* interstitial oxygen in amorphous indium gallium zinc oxide (In:Ga:Zn = 1:1:2), at a site where it rests at charge 0 as a peroxide ion, with O bonded to Ga at 1.96 Å, Zn at 2.06 Å, and O bonded to Ga at 1.88 Å, Zn at 1.93 Å: HSE06 (relaxed in HSE06) (remark: a learned potential made the glass; not checked against measurements, and a related check on crystals missed; one site in one model) effective electron correlation energy (U) -0.35 eV
* missing O atom near the interface of amorphous Al2O3 with amorphous In3GaZn2O8, 3.2 Å into the amorphous Al2O3 from interface 2, at a site bonded to 3 Al: TASK (remark: one site in one model; a nearby site is lower; a lower state of another sort isn't counted; not converged with the cell's size; a lower structure may be missing; the same calculation in HSE06 missed its lab check) effective U for charge state +1 -0.93 eV
* defect of charge +2 consisting of holes self-trapped as a peroxide in amorphous InGaZnO4 obtained by cooling at 270 kelvin per picosecond, on atoms within a few Å of an O site at the top of the valence band, originally bonded to Zn at 1.84 Å, Ga at 1.89 Å, Zn at 1.92 Å: HISS (remark: a learned potential made the glass; not checked against measurements, and a related check on crystals missed; a single hole may be bound too weakly; one site in one model) effective electron correlation energy (U) -0.05 eV
* interstitial H near the interface of SiO2 on the polar faces of 4H-SiC, 1.5 Å into the amorphous SiO2 from interface 2, the C face, (000-1), of 4H-SiC against SiO2, bonded to 2 O at charge +1, bonded to 1 O at charge -1: HISS (remark: one site in one model; includes a wider rearrangement of the stack; the H stays a proton, with its electrons on the stack's own atoms; not converged with the cell's size; its depth differs with its charge; the same calculation in HSE06 missed its lab check) effective U for charge state 0 -0.53 eV
* N on O's site in amorphous In-Ga-Zn oxide (In:Ga:Zn = 5:1:6), at an O site originally bonded to In at 2.03 Å, Zn at 2.05 Å, In at 2.09 Å, Zn at 2.44 Å: DD-PBE0 (remark: a learned potential made the glass; not checked against measurements, and a related check on crystals missed; a single hole may be bound too weakly; one site in one model) effective electron correlation energy (U) -0.36 eV
* O at an interstitial site in amorphous Ga-Zn oxide (Ga:Zn = 1:2 at. ratio), at a site where it rests at charge 0 as a peroxide ion, with O bonded to Ga at 1.90 Å, Zn at 2.08 Å, and O bonded to Zn at 1.92 Å, Zn at 1.98 Å: HISS (remark: a learned potential made the glass; not checked against measurements, and a related check on crystals missed; a single hole may be bound too weakly; one site in one model; a lower form of another sort isn't counted) effective electron correlation energy (U) -1.28 eV
* an O vacancy near the interface of amorphous HfO2 on monolayer WS2, 4.2 Å into the amorphous HfO2 from interface 1, at a site bonded to 3 Hf: HISS (remark: one site in one model; a lower structure may be missing; the same calculation in HSE06 missed its lab check) effective U for charge state +1 -0.01 eV
* interstitial oxygen in amorphous indium gallium zinc oxide (In:Ga:Zn = 2:1:2), at a site where it rests at charge 0 as a peroxide ion, with O bonded to Ga at 1.98 Å, In at 2.24 Å, and O bonded to Zn at 1.95 Å, Zn at 1.99 Å: DFT (r2SCAN) (remark: a learned potential made the glass; not checked against measurements, and a related check on crystals missed; a single hole may be bound too weakly; one site in one model; a lower form of another sort isn't counted; the holes would rather be in the valence band) effective electron correlation energy (U) -0.89 eV
* N_O in amorphous In-Ga-Zn-O (In:Ga:Zn = 2:1:3), at an O site originally bonded to Zn at 1.85 Å, Zn at 2.10 Å, In at 2.15 Å: HISS (remark: a learned potential made the glass; not checked against measurements, and a related check on crystals missed; a single hole may be bound too weakly; one site in one model) effective electron correlation energy (U) -0.16 eV
* O at an interstitial site in amorphous In-Ga oxide (In:Ga = 1:1 at. ratio), at a site where it rests at charge 0 as a peroxide ion, with O bonded to In at 2.24 Å, In at 2.39 Å, In at 2.63 Å, and O bonded to In at 2.13 Å, In at 2.17 Å, Ga at 2.34 Å: HISS (remark: a learned potential made the glass; not checked against measurements, and a related check on crystals missed; a single hole may be bound too weakly; one site in one model; a lower form of another sort isn't counted) effective electron correlation energy (U) -1.34 eV
* intact O2 molecule in the interstitial space of amorphous In–Ga–Zn oxide (In/Ga/Zn = 3/2/1), at a site beside a void where it rests at charge 0 as a triplet O2 molecule, with O bonded to no metal, and O bonded to no metal: HISS (remark: a learned potential made the glass; not checked against measurements, and a related check on crystals missed; one site in one model) effective electron correlation energy (U) 0.75 eV
* SiO2 on fully strained Si0.75Ge0.25(110) (a∥ = a_Si), Si dangling bond (backed by three Si, a centre of the Pb family) near the interface, 1.0 Å into the Si0.75Ge0.25 from interface 1: HISS (remark: one site in one model; the same calculation in HSE06 failed its lab check on Si and SiC) effective U for charge state 0 1.07 eV